DFT results

Crystal	Symmetry	Method	V/N [Å3/atom]
ordered Hf₀.₅Ti₀.₅S₂	P2/m	r²SCAN+D3(BJ)	21.0